First-principles data

crystal  space group  theory  result
GaBAsSb  R3m  MACE-MPA-0 (machine-learned potential)  elastic stiffness coefficient c<sub>44</sub> 32.22 GPa; ν<sub>VRH</sub> 0.285; Vickers hardness predicted by an empirical model 5.460 GPa; longitudinal wave velocity of the polycrystalline aggregate 4.679 km s⁻¹; polycrystalline transverse sound velocity 2.567 km s⁻¹; Debye characteristic temperature from elastic data 308.9 K
AgCuGe2  P-3m1  PET-OMat-S (machine-learned potential)  elastic stiffness coefficient c<sub>44</sub> 17.91 GPa; ν<sub>VRH</sub> 0.370; longitudinal wave velocity of the polycrystalline aggregate 3.544 km s⁻¹; polycrystalline transverse sound velocity 1.607 km s⁻¹; Debye characteristic temperature from elastic data 205.2 K
Nb<sub>2</sub>VCN<sub>2</sub>  P-6m2  MACE-MPA-0 (machine-learned potential)  elastic stiffness coefficient c<sub>44</sub> 68.69 GPa; ν<sub>VRH</sub> 0.338; longitudinal wave velocity of the polycrystalline aggregate 7.609 km s⁻¹; polycrystalline transverse sound velocity 3.767 km s⁻¹; Debye characteristic temperature from elastic data 575.8 K
ordered Sc<sub>0.5</sub>Al<sub>0.5</sub>N  R3m  PET-OMAD-S (machine-learned potential)  elastic stiffness coefficient c<sub>44</sub> 41.87 GPa; ν<sub>VRH</sub> 0.327; longitudinal wave velocity of the polycrystalline aggregate 8.585 km s⁻¹; polycrystalline transverse sound velocity 4.351 km s⁻¹; Debye characteristic temperature from elastic data 628.5 K